Relaxed structures from a DFT study of the aqueous equilibrium [Ba(C2H6O7P2)(H2O)7] ⇌ [Ba(C2H5O7P2)(H2O)6]⁻ + H2O + H⁺; ligand, in any protonation state: 1-hydroxyethane-1,1-diphosphonate

They can include metastable forms and fragments. Learned potentials proposed many of the starting structures.

A dissolved species (1 Ba, 2 C, 20 H, 14 O and 2 P atoms, singlet), relaxed in B3LYP-D4 in a continuum of water:
39
pbc="F F F"
Ba 0.218 1.286 0.946
O 1.627 -0.875 0.152
P 1.62 -2.148 -0.654
O 1.169 -3.387 0.279
O 2.886 -2.542 -1.349
C 0.212 -2.055 -1.875
C 0.098 -3.358 -2.67
O 0.548 -0.964 -2.752
P -1.362 -1.686 -0.953
O -2.566 -2.195 -1.9
O -1.482 -0.199 -0.746
O -1.408 -2.568 0.273
H -0.638 -3.238 -3.479
H 1.07 -3.617 -3.113
H -0.229 -4.188 -2.029
O 2.127 0.72 2.983
O -0.909 3.743 0.014
O -2.759 1.288 1.118
O 2.323 3.195 0.817
O -0.848 -0.944 2.452
O 1.065 1.582 -1.772
O -0.296 2.841 3.284
H -0.386 4.379 -0.499
H -2.619 0.68 0.358
H 2.373 -0.199 3.17
H -0.41 2.415 4.148
H -1.085 -1.602 1.757
H 2.598 3.695 1.6
H 0.867 0.7 -2.163
H -0.053 -0.966 -3.515
H -0.994 3.513 3.25
H 2.378 3.83 0.086
H 0.218 -3.273 0.535
H -3.284 2.022 0.765
H -2.757 -1.605 -2.65
H 2.085 1.146 3.853
H -1.785 3.755 -0.4
H 0.588 2.216 -2.328
H -0.197 -1.396 3.008

A dissolved species (1 Ba, 2 C, 18 H, 13 O and 2 P atoms, singlet), relaxed in B3LYP-D4 in a continuum of water:
36
pbc="F F F"
Ba -0.727 1.058 0.402
O 0.79 -0.809 1.75
P 1.768 -1.633 0.949
O 1.938 -3.101 1.588
O 3.132 -1.032 0.745
C 0.977 -1.97 -0.7
C 1.835 -2.882 -1.574
O 0.771 -0.691 -1.339
P -0.711 -2.669 -0.38
O -1.154 -3.394 -1.759
O -1.652 -1.529 -0.1
O -0.542 -3.77 0.629
H 1.928 -3.883 -1.131
H 2.845 -2.458 -1.684
H 1.384 -2.981 -2.572
O -0.156 2.231 -2.093
O -2.48 0.987 2.59
O -1.63 3.768 0.353
O 2.275 1.627 0.439
O -3.346 1.114 -0.682
O 0.687 2.409 2.552
H 1.082 -3.589 1.473
H 1.629 -0.348 -1.639
H -1.482 -2.775 -2.433
H -0.658 2.94 -2.523
H 0.198 1.696 -2.819
H -2.268 1.225 3.506
H -3.447 1.026 2.536
H -2.076 4.136 1.131
H -1.051 4.482 0.043
H 2.73 0.754 0.517
H 2.771 2.125 -0.227
H -3.681 0.35 -1.177
H -3.749 1.885 -1.11
H 0.57 3.354 2.731
H 1.498 2.346 2.005

A dissolved species (1 Ba, 2 C, 16 H, 12 O and 2 P atoms, singlet), relaxed in B3LYP-D4 in a continuum of water:
33
pbc="F F F"
Ba 0.523 1.403 -0.13
O 1.042 -0.848 -1.657
P 0.584 -2.215 -1.223
O -0.22 -2.914 -2.442
O 1.587 -3.231 -0.754
C -0.651 -2.009 0.145
C -1.629 -3.178 0.234
O -1.35 -0.773 -0.12
P 0.299 -1.763 1.726
O 1.311 -0.672 1.469
O 1.033 -3.179 1.946
O -0.659 -1.525 2.86
H -2.241 -3.227 -0.678
H -1.095 -4.132 0.349
H -2.296 -3.048 1.1
O -1.937 2.18 -1.216
O 0.329 4.188 0.248
O 1.585 2.323 -2.561
O -0.93 1.3 2.36
O 2.969 2.218 0.951
H 1.647 1.766 -3.353
H 3.584 1.603 1.381
H -1.842 1.617 2.44
H -2.146 2.991 -1.703
H 0.889 4.708 0.843
H 1.461 -3.439 1.091
H -0.48 4.712 0.144
H -2.086 -0.687 0.508
H 3.514 2.973 0.682
H 1.566 3.233 -2.896
H -0.955 0.365 2.664
H -0.768 -2.294 -2.952
H -2.637 1.553 -1.456

A dissolved species (1 Ba, 2 C, 18 H, 13 O and 2 P atoms, singlet), relaxed in B3LYP-D4 in a continuum of water:
36
pbc="F F F"
Ba -0.719 0.981 0.424
O 0.837 -0.876 1.723
P 1.805 -1.686 0.894
O 2.001 -3.157 1.518
O 3.159 -1.07 0.667
C 0.983 -2.016 -0.741
C 1.829 -2.916 -1.638
O 0.756 -0.734 -1.365
P -0.694 -2.727 -0.392
O -1.157 -3.454 -1.763
O -1.638 -1.594 -0.093
O -0.5 -3.83 0.612
H 1.359 -3.009 -2.628
H 1.935 -3.92 -1.205
H 2.834 -2.486 -1.764
O -0.304 2.205 -2.063
O -2.428 0.897 2.65
O -1.873 3.629 0.437
O 2.266 1.582 0.379
O -3.376 1.314 -0.574
O 0.714 2.382 2.512
H 1.146 -3.65 1.42
H 1.605 -0.381 -1.678
H -1.5 -2.837 -2.432
H -0.672 3.053 -2.355
H 0.427 2.024 -2.674
H -2.224 1.26 3.525
H -3.396 0.869 2.607
H -2.182 4.017 1.271
H -1.461 4.367 -0.038
H 2.733 0.715 0.448
H 2.735 2.081 -0.305
H -3.688 1.029 -1.446
H -3.431 2.285 -0.59
H 0.596 3.325 2.703
H 1.519 2.327 1.957

A dissolved species with 12 outer waters (1 Ba, 2 C, 40 H, 24 O and 2 P atoms, singlet), relaxed in B3LYP-D4 in a continuum of water:
69
pbc="F F F"
Ba 0.486 0.383 0.158
O 0.161 -1.507 -1.782
P -0.473 -2.858 -1.512
O -1.765 -3.015 -2.445
O 0.378 -4.086 -1.666
C -1.119 -2.856 0.228
C -2.186 -3.937 0.418
O -1.653 -1.538 0.481
P 0.312 -3.092 1.389
O 1.367 -2.067 1.026
O 0.833 -4.571 1.038
O -0.163 -3.055 2.815
H -3.082 -3.68 -0.164
H -1.818 -4.914 0.077
H -2.468 -4.024 1.476
O -1.983 1.787 0.531
O 0.544 3.051 1.253
O 0.144 2.26 -2.013
O 0.123 0.016 2.97
O 3.117 1.368 -0.055
H -0.098 3.127 -1.652
H 3.888 0.731 -0.039
H -0.812 0.287 3.147
H -1.568 2.656 0.667
H 0.804 3 2.201
H 0.885 -4.667 0.053
H 1.109 3.734 0.864
H -2.136 -1.558 1.351
H 3.338 2.06 0.588
H 1.051 2.394 -2.381
H 0.157 -0.94 3.16
H -2.397 -2.243 -2.332
H -2.399 1.822 -0.364
O -2.649 1.621 -2.141
H -1.733 1.812 -2.421
H -3.23 2.26 -2.619
O 3.565 -2.586 -0.522
H 3.261 -2.377 -1.439
H 2.764 -2.449 0.04
O 2.833 2.414 -2.574
H 3.255 3.28 -2.678
H 3.048 2.115 -1.654
O 2.602 -1.909 -3.007
H 1.71 -1.679 -2.657
H 2.972 -1.083 -3.393
O 3.745 0.352 -4.14
H 3.412 0.48 -5.041
H 3.428 1.141 -3.636
O 1.018 2.424 3.9
H 0.901 1.461 3.724
H 1.837 2.515 4.41
O 5.083 -0.434 0.001
H 4.569 -1.268 -0.195
H 5.711 -0.343 -0.732
O -2.445 0.983 3.19
H -2.225 1.773 3.741
H -2.455 1.295 2.26
O -4.373 3.335 -3.43
H -3.978 3.802 -4.184
H -4.693 4.042 -2.848
O -2.712 -1.785 2.963
H -1.852 -2.206 3.172
H -2.641 -0.855 3.261
O -3.35 -1.004 -1.692
H -2.938 -1.09 -0.805
H -3.117 -0.087 -1.969
O -1.542 3.075 4.731
H -1.768 3.956 4.394
H -0.591 2.95 4.503

A dissolved species with 12 outer waters (1 Ba, 2 C, 44 H, 26 O and 2 P atoms, singlet), relaxed in B3LYP-D4 in a continuum of water:
75
pbc="F F F"
Ba 0.058 0.623 0.675
O 1.633 -1.536 -0.158
P 1.612 -2.81 -0.968
O 1.106 -4.045 -0.069
O 2.912 -3.219 -1.601
C 0.278 -2.665 -2.251
C 0.195 -3.943 -3.094
O 0.658 -1.552 -3.075
P -1.342 -2.33 -1.398
O -2.469 -2.649 -2.496
O -1.426 -0.869 -1.037
O -1.495 -3.324 -0.271
H -0.522 -3.801 -3.915
H 1.18 -4.171 -3.525
H -0.132 -4.802 -2.492
O 2.218 -0.026 2.544
O -0.627 2.915 -0.968
O -2.704 1.338 0.96
O 1.943 2.832 1.139
O -0.938 -1.768 2.018
O 1.272 0.85 -1.965
O -0.483 2.12 3.169
H 0.161 3.422 -1.289
H -3.193 1.26 0.108
H 3.003 -0.08 1.949
H -1.226 1.797 3.737
H -1.13 -2.412 1.3
H 2.162 2.846 2.096
H 1.108 -0.047 -2.348
H -0.109 -1.276 -3.633
H -0.763 3.009 2.897
H 1.618 3.721 0.931
H 0.131 -3.967 0.097
H -3.069 2.109 1.45
H -2.423 -1.984 -3.229
H 2.374 0.732 3.145
H -1.216 3.573 -0.569
H 0.818 1.466 -2.559
H -0.193 -2.144 2.544
O -3.676 0.599 -1.501
H -3.303 1.189 -2.187
H -2.941 -0.046 -1.364
O 1.338 -2.47 3.37
H 1.736 -1.586 3.169
H 1.283 -2.513 4.336
O 1.614 4.134 -1.987
H 2.383 3.586 -1.728
H 1.826 5.027 -1.673
O -1.668 -0.678 -4.234
H -1.742 0.254 -3.916
H -1.799 -0.649 -5.194
O -1.876 1.901 -3.234
H -1.962 2.631 -3.865
H -1.395 2.275 -2.454
O -3.321 -0.664 2.774
H -3.249 0.014 2.061
H -2.493 -1.184 2.643
O -2.713 1.301 4.504
H -2.812 1.102 5.446
H -2.972 0.481 4.002
O 3.415 -5.773 -2.383
H 3.226 -4.849 -2.079
H 4.074 -6.108 -1.757
O 4.019 -0.381 0.482
H 4.039 0.447 -0.038
H 3.228 -0.864 0.137
O 2.115 2.397 3.871
H 1.127 2.354 3.854
H 2.367 2.876 4.674
O 3.514 2.111 -1.019
H 2.817 1.561 -1.447
H 3.1 2.384 -0.17
O -3.695 3.234 2.739
H -3.411 2.666 3.49
H -3.174 4.046 2.83

A dissolved species (1 Ba, 2 C, 19 H, 14 O and 2 P atoms, charge -1, singlet), relaxed in B3LYP-D4 in a continuum of water:
38
pbc="F F F"
Ba 1.501 -0.489 -0.18
O -3.135 0.928 -2.267
P -2.014 1.009 -1.241
O -1.44 2.41 -1.028
O -0.89 -0.006 -1.536
C -2.857 0.478 0.344
C -3.89 1.537 0.757
O -3.527 -0.774 0.059
P -1.763 0.086 1.782
O -0.663 -0.866 1.398
O -2.621 -0.269 2.961
O -0.984 1.493 2.079
H -3.403 2.474 1.062
H -4.497 1.168 1.597
H -4.561 1.759 -0.086
O 3.423 -2.184 -1.515
O 1.78 0.96 2.284
O 2.258 -2.629 1.494
O -0.3 -2.577 -1.374
O 1.285 0.077 -3.066
O 1.176 2.289 -0.647
O 4.296 0.17 -0.163
H 0.343 0.121 -2.759
H 3.136 -3.036 1.546
H 0.187 2.401 -0.784
H -0.783 -3.053 -0.683
H 4.571 -0.666 -0.581
H 3.435 -2.222 -2.485
H 2.339 1.752 2.294
H -3.925 -0.678 -0.825
H 4.864 0.269 0.616
H 1.403 2.888 0.079
H 0.864 1.295 2.381
H -1.516 2.154 2.551
H -0.783 -1.715 -1.478
H 3.534 -3.106 -1.231
H 1.31 -0.645 -3.712
H 1.849 -2.803 2.355

A dissolved species (1 Ba, 2 C, 15 H, 12 O and 2 P atoms, charge -1, singlet), relaxed in B3LYP-D4 in a continuum of water:
32
pbc="F F F"
Ba 0.759 -0.918 -0.481
O -0.039 1.6 -1.255
P -0.049 2.297 0.108
O 0.867 1.506 1.076
O 0.222 3.791 0.086
C -1.78 2.154 0.821
C -2.85 2.324 -0.262
O -1.924 3.192 1.817
P -1.991 0.538 1.688
O -0.808 0.568 2.798
O -1.683 -0.552 0.682
O -3.301 0.462 2.418
H -2.689 3.265 -0.81
H -3.85 2.358 0.197
H -2.826 1.496 -0.984
O -0.465 -3.465 -0.956
O 0.846 -1.834 2.218
O 3.408 -0.041 -0.386
O 2.401 -3.226 -1.098
O 0.675 -1.076 -3.272
H -1.362 3.93 1.517
H 0.004 0.946 2.323
H 0.342 -3.922 -1.251
H -1.131 -3.653 -1.635
H 0.271 -1.207 2.697
H 1.657 -1.883 2.746
H 3.667 0.833 -0.057
H 4.231 -0.455 -0.688
H 2.975 -3.632 -0.429
H 2.928 -3.237 -1.912
H 0.87 -1.839 -3.837
H 0.624 -0.319 -3.877

A dissolved species (1 Ba, 2 C, 17 H, 13 O and 2 P atoms, charge -1, singlet), relaxed in B3LYP-D4 in a continuum of water:
35
pbc="F F F"
Ba -0.362 -0.198 1.495
O -0.237 1.693 -0.475
P -0.616 1.534 -1.958
O -0.429 2.801 -2.78
O -2.015 0.928 -2.105
C 0.635 0.342 -2.694
C 2.055 0.878 -2.461
O 0.373 0.251 -4.113
P 0.506 -1.386 -2.053
O 0.871 -1.385 -0.59
O 1.734 -2.165 -2.788
O -0.789 -2.032 -2.458
H 2.792 0.253 -2.987
H 2.135 1.905 -2.846
H 2.307 0.891 -1.393
O -2.677 1.281 2.11
O 1.734 -1.724 2.606
O 1.757 1.821 1.236
O -2.431 -0.979 -0.325
O -1.7 -2.369 2.69
O -0.059 0.832 4.123
H 0.272 1.161 -4.442
H 1.545 -2.386 -3.715
H -3.438 1.301 1.508
H -3.034 1.538 2.974
H 2.449 -2.066 2.047
H 2.141 -1.593 3.477
H 1.157 2.009 0.467
H 1.736 2.619 1.784
H -2.045 -1.687 -0.876
H -2.379 -0.207 -0.966
H -2.646 -2.548 2.581
H -1.463 -2.783 3.534
H -0.685 0.602 4.828
H 0.804 0.868 4.564

A dissolved species (1 Ba, 2 C, 15 H, 12 O and 2 P atoms, charge -1, singlet), relaxed in B3LYP-D4 in a continuum of water:
32
pbc="F F F"
Ba 0.397 1.415 0.912
O 2.494 -2.542 -0.615
P 1.372 -1.558 -0.374
O 1.131 -1.236 1.11
O 1.516 -0.221 -1.145
C -0.223 -2.295 -1.047
C 0.051 -3.126 -2.303
O -0.776 -3.128 -0.009
P -1.447 -0.948 -1.424
O -1.632 -0.085 -0.189
O -2.691 -1.51 -2.046
O -0.661 -0.074 -2.544
H 0.715 -3.967 -2.056
H 0.533 -2.524 -3.087
H -0.89 -3.529 -2.71
O 0.932 2.32 3.505
O -1.898 2.778 1.752
O -1.174 -0.795 2.456
O -0.284 2.673 -1.533
O 3.012 2.37 0.828
H -1.516 -3.634 -0.382
H 0.292 -0.01 -2.216
H 0.273 2.302 4.217
H 1.785 2.209 3.953
H -2.75 2.695 1.296
H -1.939 3.635 2.204
H -1.69 -0.701 1.629
H -0.343 -1.204 2.114
H -0.938 3.388 -1.572
H -0.649 1.963 -2.095
H 3.368 3.157 1.268
H 3.629 2.185 0.103

A dissolved species with 12 outer waters (1 Ba, 2 C, 41 H, 25 O and 2 P atoms, charge -1, singlet), relaxed in B3LYP-D4 in a continuum of water:
71
pbc="F F F"
Ba -0.103 0.114 0.549
O 1.027 1.588 -1.474
P -0.091 1.568 -2.523
O -0.107 2.782 -3.442
O -1.43 1.311 -1.813
C 0.253 0.133 -3.679
C 1.729 0.173 -4.102
O -0.6 0.278 -4.831
P -0.165 -1.493 -2.912
O 0.466 -1.528 -1.528
O 0.602 -2.521 -3.876
O -1.645 -1.778 -2.949
H 1.904 -0.533 -4.925
H 1.995 1.184 -4.448
H 2.393 -0.089 -3.267
O -2.12 1.597 1.801
O 2.067 -1.332 1.734
O 1.452 1.738 2.303
O -2.707 -0.75 -0.665
O -0.858 -1.556 2.745
O 0.556 0.106 4.394
H -0.551 1.208 -5.11
H 0.487 -3.481 -3.603
H -2.958 1.079 1.777
H -1.952 1.791 2.749
H 2.919 -1.189 1.242
H 2.224 -0.979 2.624
H 1.055 2.622 2.501
H 1.35 1.229 3.137
H -2.462 -1.37 -1.393
H -2.497 0.108 -1.101
H -1.781 -1.709 3.051
H -0.447 -2.441 2.64
H 0.067 -0.608 3.913
H 0.985 -0.319 5.152
O -3.681 1.904 -3.27
H -3.3 2.51 -3.939
H -2.893 1.664 -2.724
O 3.344 2.943 -1.374
H 3.643 2.662 -0.485
H 2.478 2.471 -1.481
O -4.287 -0.118 1.507
H -4.083 -0.758 2.22
H -3.841 -0.478 0.708
O 4.272 -0.679 0.333
H 4.277 0.262 0.64
H 5.108 -1.055 0.646
O 0.165 4.044 3.056
H -0.387 4.397 2.342
H -0.445 3.498 3.604
O 1.38 -3.952 -0.713
H 1.072 -3.044 -0.967
H 1.117 -4.049 0.226
O -2.135 3.54 -4.995
H -2.258 4.491 -4.858
H -1.366 3.288 -4.41
O 0.405 -5.022 -2.984
H -0.519 -5.302 -2.897
H 0.696 -4.784 -2.064
O 3.935 1.891 1.201
H 3.061 1.864 1.671
H 4.56 2.292 1.823
O -3.481 -1.868 3.568
H -3.653 -1.557 4.471
H -3.843 -2.768 3.539
O -1.29 2.138 4.415
H -1.848 2.195 5.204
H -0.65 1.402 4.575
O 0.79 -3.704 2.055
H 1.414 -2.939 1.986
H 1.185 -4.31 2.7

A dissolved species with 12 outer waters (1 Ba, 2 C, 39 H, 24 O and 2 P atoms, charge -1, singlet), relaxed in B3LYP-D4 in a continuum of water:
68
pbc="F F F"
Ba 1.206 -0.306 0.241
O 0.264 2.156 -0.524
P -0.604 2.465 0.697
O -0.127 1.605 1.882
O -0.732 3.951 1.028
C -2.356 1.922 0.316
C -2.732 2.206 -1.14
O -3.234 2.64 1.21
P -2.53 0.122 0.697
O -2.225 0.057 2.277
O -1.453 -0.608 -0.072
O -3.944 -0.365 0.498
H -2.556 3.266 -1.378
H -3.798 1.985 -1.303
H -2.138 1.596 -1.832
O 1.107 -3.091 -0.383
O 0.758 -1.498 2.743
O 3.999 -0.747 0.043
O 3.839 -3.485 -0.157
O 1.403 -0.412 -2.576
H -2.892 3.549 1.276
H -1.388 0.585 2.426
H 2.041 -3.385 -0.479
H 0.689 -3.189 -1.267
H 0.005 -1.162 3.252
H 0.605 -2.476 2.635
H 4.478 -0.542 0.895
H 4.51 -0.316 -0.659
H 4.473 -3.88 -0.774
H 4.031 -2.515 -0.143
H 2.263 -0.354 -3.02
H 0.787 0.175 -3.094
O -0.501 0.967 -3.893
H -0.312 1.113 -4.832
H -1.174 0.245 -3.873
O 3.426 -4.323 2.419
H 3.972 -5.082 2.676
H 3.678 -4.105 1.488
O -4.563 -1.212 -2.061
H -4.328 -0.908 -1.153
H -3.717 -1.207 -2.555
O 0.637 -4.129 2.141
H 1.577 -4.342 2.332
H 0.65 -3.898 1.185
O -1.431 4.696 3.54
H -1.169 4.405 2.628
H -2.002 3.984 3.863
O 5.033 -0.257 2.457
H 5.933 -0.58 2.611
H 4.442 -0.861 2.985
O 0.549 4.068 -2.44
H 0.047 4.797 -2.02
H 0.466 3.339 -1.776
O 3.336 -1.894 3.774
H 3.443 -2.782 3.362
H 2.423 -1.634 3.52
O -5.849 1.587 0.951
H -5.315 0.779 0.775
H -5.134 2.241 1.075
O -2.2 -1.2 -3.642
H -2.516 -1.5 -4.508
H -1.5 -1.849 -3.386
O -1.017 5.846 -0.854
H -0.548 6.627 -0.525
H -0.922 5.165 -0.133
O -0.022 -2.749 -2.902
H 0.276 -3.329 -3.619
H 0.581 -1.966 -2.924

A dissolved species with 12 outer waters (1 Ba, 2 C, 43 H, 26 O and 2 P atoms, charge -1, singlet), relaxed in B3LYP-D4 in a continuum of water:
74
pbc="F F F"
Ba 0.969 0.195 -0.242
O -3.825 0.792 -2.044
P -2.674 0.059 -1.344
O -1.616 1.009 -0.769
O -2.054 -0.996 -2.267
C -3.443 -0.844 0.106
C -4.535 0.024 0.751
O -4.011 -2.089 -0.342
P -2.196 -1.314 1.402
O -0.835 -1.582 0.809
O -2.797 -2.382 2.279
O -2.05 0.038 2.293
H -4.163 1.03 0.987
H -4.906 -0.441 1.677
H -5.377 0.126 0.054
O 3.466 -0.552 -1.53
O 0.466 1.095 2.395
O 2.467 -1.663 1.369
O -0.892 -3.271 -1.414
O 0.45 -0.451 -2.983
O 1.066 3.023 -0.47
O 3.523 1.29 0.626
H -0.525 -0.602 -2.843
H 3.411 -1.566 1.171
H 0.161 3.38 -0.621
H -0.73 -2.932 -0.509
H 3.685 2.206 0.353
H 3.988 -0.158 -0.808
H 0.605 2.069 2.46
H -4.649 -1.89 -1.063
H 3.864 1.233 1.546
H 1.628 3.31 -1.234
H -0.49 0.903 2.505
H -2.636 0.011 3.09
H -1.387 -2.5 -1.799
H 3.639 -1.523 -1.529
H 0.811 -1.355 -3.153
H 2.373 -1.358 2.311
O 2.088 -4.197 0.465
H 2.475 -4.842 1.075
H 2.151 -3.327 0.93
O 2.168 -0.513 3.803
H 3 0.005 3.764
H 1.498 0.099 3.41
O 3.57 -3.288 -1.626
H 4.331 -3.84 -1.857
H 3.132 -3.724 -0.85
O -5.642 -1.152 -2.476
H -6.504 -0.875 -2.132
H -5.061 -0.346 -2.4
O -4.15 3.472 -1.887
H -4.068 2.485 -1.951
H -3.32 3.722 -1.433
O -3.727 -0.777 4.313
H -3.524 -1.564 3.752
H -3.269 -0.94 5.151
O 2.632 3.547 -2.631
H 3.545 3.784 -2.409
H 2.688 2.638 -3.028
O 1.23 -3.091 -3.165
H 0.532 -3.257 -2.483
H 2.083 -3.201 -2.693
O 1.186 3.74 2.169
H 1.283 3.58 1.199
H 2.09 3.847 2.501
O -1.638 3.607 -0.523
H -1.71 2.605 -0.579
H -1.824 3.826 0.402
O 2.697 1.024 -3.672
H 3.156 0.474 -3
H 1.785 0.663 -3.639
O 4.454 1.034 3.246
H 5.317 0.591 3.296
H 4.571 1.863 3.737

A dissolved species with 12 outer waters (1 Ba, 2 C, 43 H, 26 O and 2 P atoms, charge -1, singlet), relaxed in B3LYP-D4 in a continuum of water:
74
pbc="F F F"
Ba -0.657 0.309 0.156
O 0.468 2.532 -1.388
P -0.134 2.09 -2.725
O -0.421 3.231 -3.696
O -1.338 1.184 -2.455
C 1.164 1.086 -3.639
C 2.538 1.752 -3.483
O 0.786 1.052 -5.03
P 1.21 -0.649 -3.032
O 1.263 -0.619 -1.515
O 2.598 -1.198 -3.599
O 0.065 -1.476 -3.585
H 3.26 1.291 -4.171
H 2.466 2.824 -3.722
H 2.918 1.653 -2.457
O -0.843 1.951 2.531
O 1.298 -1.174 1.705
O 2.027 1.929 0.671
O -1.778 -1.69 -1.629
O -1.726 -1.227 2.437
O 0.896 0.319 3.969
H 0.384 1.919 -5.222
H 2.85 -2.101 -3.212
H -1.772 1.833 2.827
H -0.31 1.406 3.155
H 2.152 -1.041 1.231
H 1.191 -2.133 1.793
H 1.61 2.245 -0.169
H 1.854 2.638 1.328
H -1.16 -1.617 -2.404
H -2.619 -1.294 -1.935
H -1.117 -1.711 3.013
H -2.367 -1.892 2.093
H 1.116 -0.293 3.224
H 0.561 -0.244 4.683
O 3.387 -0.371 0.041
H 2.689 -0.475 -0.661
H 3.189 0.523 0.395
O 2.646 2.373 4.522
H 2.066 1.583 4.405
H 2.536 2.63 5.45
O -1.444 -3.99 -0.348
H -0.746 -3.804 0.298
H -1.571 -3.135 -0.841
O 0.932 5.527 -3.339
H 0.44 4.668 -3.456
H 1.266 5.489 -2.431
O -3.548 -2.742 1.067
H -4.229 -3.294 1.481
H -2.942 -3.359 0.598
O 0.426 -4.142 -2.743
H 0.238 -3.233 -3.073
H -0.13 -4.234 -1.948
O 1.264 3.831 2.593
H 0.398 3.373 2.615
H 1.764 3.427 3.34
O 3.124 -3.543 -2.551
H 3.435 -3.401 -1.625
H 2.194 -3.866 -2.486
O -5.175 1.197 5.124
H -5.549 0.353 5.421
H -4.781 1.581 5.923
O 4.145 -3.033 -0.014
H 3.696 -3.51 0.701
H 3.945 -2.085 0.149
O -3.382 0.946 3.027
H -2.888 0.103 3.111
H -3.998 0.998 3.794
O -3.83 0.181 -2.429
H -2.965 0.644 -2.562
H -3.985 0.277 -1.468
O -3.578 0.059 0.381
H -3.711 -0.9 0.532
H -3.763 0.469 1.253
